First-principles data

- Cu2Ga2TeSe3 in No. 5, (110) slab, Cu-terminated, with Se beneath, from the bulk band edges: r²SCAN VBM depth below vacuum 4.85 eV